a Sc3Si5 contact to CdZnTe2(001) was studied in r2SCAN with HSE06 band edges (remark: this method failed a lab check: a barrier's change between two contacts on one III–V crystal; this method failed a lab check: a barrier's change between two nitrides or other such compounds on Si or Ge), where its electron injection barrier equals 0.166 eV and its hole injection barrier equals 1.31 eV.

Within r2SCAN+rVV10, the Al(110)/CaIn2P2(10-10) interface (remark: this method failed a lab check: work of separation) is found to have a work of interfacial separation of 0.828 J/m^2.

the Hf5Te4(100)/Cu(111) interface, coincidence cell 4 was studied in r2SCAN+rVV10, where its work of interfacial separation equals 1.18 J/m^2, its shortest interfacial contact distance equals 2.48 Å and its contact potential V_c equals -1.48 eV.

I41/amd Sn(100) on Im-3m Cr(110) was studied in r2SCAN+rVV10, where its work of interfacial separation equals 2.74 J/m^2, its shortest interfacial contact distance equals 2.76 Å and its contact potential V_c equals -0.727 eV.

Within HSE06 with r2SCAN's spin-orbit shift, a bilayer with CaI2 on top of SnSe2 is found to have a theoretical E_g(bottom layer) of 1.45 eV and a theoretical E_g(top layer) of 4.65 eV.

Pm-3m LaPd3(110) on I41/amd TiO2(101) was studied in r2SCAN+rVV10, where its shortest interfacial contact distance equals 2.21 Å and its interface dipole potential equals -1.54 eV.

P63mc CdBr2(0001) [4H polytype] on F-43m GaAs(111)B was studied in r2SCAN+rVV10 with HSE06 band edges, where its valence band discontinuity ΔE_v (positive if higher in the film) equals -3.68 eV and its conduction band discontinuity ΔE_c (positive if higher in the film) equals -1.10 eV.

Within r2SCAN+rVV10, the Ag(110)/La2BiO2(101) interface is found to have a work of interfacial separation of 1.18 J/m^2, a shortest interfacial contact distance of 2.52 Å and a contact potential V_c of 0.826 eV.

the Al0.375Ga0.625As0.125Sb0.875/AlSb0.8125As0.1875 heterojunction, coherently strained to (001)-oriented Al0.125Ga0.875Sb was studied in HSE06 + SOC, where its conduction band discontinuity ΔE_c (positive if higher in the second layer) equals 0.116 eV, its valence band discontinuity ΔE_v (positive if higher in the first layer) equals 0.336 eV, its theoretical E_g(first layer) equals 0.979 eV and its theoretical E_g(second layer) equals 1.43 eV.

Within r2SCAN+rVV10 with HSE06 band edges, hexagonal CdSe(10-10) deposited on MgO(100) is found to have a valence band discontinuity ΔE_v (positive if higher in the film) of 0.931 eV and a conduction band discontinuity ΔE_c (positive if higher in the film) of -4.30 eV.

Within r2SCAN+rVV10, the Al(110)/Li2S(110) interface, coincidence cell 4 (remark: this method failed a lab check: work of separation) is found to have a work of interfacial separation of 0.567 J/m^2.

the Mo(111)/fcc Co(111) interface was studied in r2SCAN+rVV10, where its work of interfacial separation equals 4.04 J/m^2, its shortest interfacial contact distance equals 2.45 Å and its contact potential V_c equals -1.19 eV.

I4/mmm In(101) on R3m GeTe(11-20) was studied in r2SCAN+rVV10, where its shortest interfacial contact distance equals 2.74 Å and its interface dipole potential equals -0.634 eV.

Within r2SCAN+rVV10, Cmcm YSi(111) on Fddd Ag2SO4(011), fit 2 is found to have a shortest interfacial contact distance of 2.35 Å and an interface dipole potential of -0.341 eV.

Within r2SCAN+rVV10, the Pt(110)/Ag3PSe4(010) interface is found to have a shortest interfacial contact distance of 2.35 Å and an interface dipole potential of 0.178 eV.

Within r2SCAN+rVV10 with HSE06 band edges, HfSiO4(110) with a Pt(100) overlayer (remark: this method failed a lab check: a barrier's change between two metals on one substrate) is found to have an electron injection barrier of 2.97 eV and a hole injection barrier of 4.32 eV.

Within r2SCAN+rVV10, the RbDyO2(10-14)/CsBr(110) interface is found to have a work of interfacial separation of 0.314 J/m^2, a shortest interfacial contact distance of 3.10 Å and an interface dipole potential of -0.473 eV.

Within r2SCAN+rVV10, the hexagonal NbN(10-10)/CsPbCl3(100) interface is found to have a shortest interfacial contact distance of 3.25 Å and an interface dipole potential of 0.370 eV.

a Sr contact to AlP(001) was studied in r2SCAN with HSE06 band edges (remark: this method failed a lab check: a barrier's change between two contacts on one III–V crystal; this method failed a lab check: a barrier's change between two nitrides or other such compounds on Si or Ge), where its electron injection barrier equals 0.310 eV and its hole injection barrier equals 1.95 eV.

Im-3m V(100) on P213 RuSi(100) was studied in r2SCAN+rVV10 (remark: this method failed a lab check: work of separation), where its work of interfacial separation equals 4.64 J/m^2.

Within r2SCAN+rVV10 with HSE06 band edges, a bilayer with BiOI on top of GaTe is found to have a conduction band discontinuity ΔE_c (positive if higher in the top layer) of -1.29 eV.

the YPd3(110)/Co2MnGa(110) interface was studied in r2SCAN+rVV10, where its work of interfacial separation equals 3.72 J/m^2, its shortest interfacial contact distance equals 2.53 Å and its contact potential V_c equals -0.328 eV.

the Ag(111)/BaB2Se6(001) interface was studied in r2SCAN+rVV10 (remark: this method failed a lab check: work of separation), where its work of interfacial separation equals 0.632 J/m^2.

P-3m1 SrMg2As2(0001) on R-3m Ba2NF(0001) was studied in r2SCAN+rVV10, where its work of interfacial separation equals 1.02 J/m^2, its shortest interfacial contact distance equals 1.89 Å and its interface dipole potential equals 0.908 eV.